First-principles data

PBEsol+DMFT run on Ag3Ni2PtO6 (C2/m), neutral silver-site vacancy (V_Ag) (site 1 of 2), 36-atom supercell finished: maximum dynamically screened moment of a d shell in the paramagnetic state = 1.829 μ_B, max. d-shell μ_inst = 1.880 μ_B
HSE06 run on Nb3V3C4 (Amm2) finished: formation enthalpy = -0.2 eV/atom
r2SCAN run on W7Ta (Pm-3), zirconium substituting for tantalum (Zr_Ta), 1 out of 8 finished: substitution energy E_sub = 1.2 eV
mBEEF run on Sc3SiSe (100) (P2_1/m), slab thickness = 14.9 Å finished: electron work function = 3.1 eV
LDA run on HfNiGe (F-43m), (110) surface, 12.3 Å film finished: electron affinity = 4.3 eV
r2SCAN+rVV10 run on In4ScY3N8 (Cm), neutral oxygen interstitial (O_i), 32-atom simulation cell, with respect to the elemental phases finished: E_form = -0.1 eV
HISS+SOC run on Pd2SrSb (100) (Pnma), slab thickness = 7.8 Å finished: computed band gap Eg = 0.0 eV
r2SCAN+D3(BJ) run on W2S3Te, bismuth substituting for tungsten (Bi_W) (next to 5 S and 1 Te) in a sheet, 1 out of 12 (remark: doubtful) finished: E_vac − E_VBM = 5.6 eV
PBEsol run on ScPd3Au3 (R-3) finished: N(E) within ~0.4 eV of EF = 0.491 states/eV per atom, Voigt–Reuss–Hill shear modulus = 46.77 GPa, polycrystalline Young's modulus (Hill) = 128.4 GPa, elastic modulus C11 = 249.8 GPa, elastic modulus C12 = 140.5 GPa, elastic modulus C13 = 119.5 GPa
HSE06 run on Zn2SeTe (110) (I-42d), slab thickness = 18.6 Å finished: mean nearest-neighbour (NN) spacing = 2.499 Å, film thickness (nucleus to nucleus) = 17.22 Å, separation of the closest pair of atoms = 2.391 Å
r2SCAN run on Pd2CaP2 (P2/m) finished: a-axis length = 4.104 Å, b lattice parameter = 4.104 Å, unit cell dimension c = 5.006 Å
r2SCAN run on Hg2PCl2 (C2/m), aluminum substituting for mercury (Al_Hg) (next to 1 Cl and 1 P), 1 out of 12 finished: substitution energy E_sub = -1.8 eV
r2SCAN run on AlGaAs2 (P1), neutral aluminum-site vacancy (V_Al) (site 1 of 3), 24-atom supercell finished: mean outward displacement of first-shell atoms from the defect site = -0.081 Å, maximum host-atom displacement = 0.149 Å
r2SCAN run on Nb2Ti3C2N3 (I4/mmm) finished: a-axis length = 3.073 Å, unit cell dimension c = 21.74 Å
PBEsol run on CrMgF6 (11-20) (P312), slab thickness = 7.2 Å finished: computed band gap Eg = 0.0 eV
SevenNet-l3i5 (machine-learned potential) run on CaPd2Sn (P63/mmc), Ge substituting for Sn, 1 in 8 finished: substitution energy E_sub = 0.2 eV
HSE06 run on Sn3GeSi2 (P3m1), P substituting for Sn (site 5 of 6), 1 in 18 finished: computed energy gap between occupied and unoccupied states = 0.000 eV
r2SCAN run on CuLi4Cl5 (R3m), neutral chlorine-site vacancy (V_Cl) (site 4 of 5), 40-atom simulation cell, with respect to the elemental phases finished: E_form = 5.1 eV
r2SCAN run on TiGeO4 (001) (P2_1/c), slab thickness = 7.4 Å finished: surface energy γ = 1.4 J/m^2
HISS run on Ti6CN5 (P-3m1), P substituting for N (site 3 of 3), 1 in 20 finished: N(E) within ~0.4 eV of EF = 0.273 states/eV per atom
PBEsol run on Ag3AsSe4 (100) (Pmn2_1), slab thickness = 15.9 Å finished: E_vac − E_VBM = 5.1 eV
HSE06 run on beta-TaNO (100), slab thickness = 9.8 Å finished: electron affinity = 4.9 eV
HISS run on Pb4O2SBr2 (010) (C2/m), slab thickness = 4.1 Å finished: computed band gap Eg = 3.4 eV
HSE06 run on LaLi2NaP2 (10-10) (P-3m1), slab thickness = 11.1 Å finished: computed band gap Eg = 1.2 eV
HISS run on Mo4W2Ta2Ti (100) (C2/m), slab thickness = 19.2 Å finished: computed band gap Eg = 0.0 eV
Stillinger-Weber (force field) run on CdHg2Zn2S5 (R3m) finished: K0 = 81 GPa
BEEF-vdW run on VBa2O4 (P2_1/c), selenium substituting for oxygen (Se_O) (site 3 of 4), 1 out of 16 (remark: doubtful: it includes the strain energy of another functional's geometry) finished: substitution energy E_sub = 3.0 eV
LDA run on BiCuAuIn (P3m1) (remark: doubtful: it includes the strain energy of another functional's geometry) finished: formation enthalpy = -0.1 eV/atom
HSE06 run on U3O8 (10-10) (P-62m), slab thickness = 5.9 Å finished: maximum local spin moment = 0.871 μ_B
N12 run on InTlNa2S4 (P2/m), neutral sodium-site vacancy (V_Na) (site 2 of 2), 32-atom supercell finished: net μ_spin per cell = 0.962 μ_B, maximum local spin moment = 0.057 μ_B
HSE06 run on Pd4Cr (001) (I4/m), slab thickness = 7.7 Å (remark: not the ground state) finished: electron work function = 4.8 eV
r2SCAN run on SnVO2 (11-20) (R-3m), slab thickness = 7.6 Å finished: net magnetic moment μ = 0.4 μ_B/atom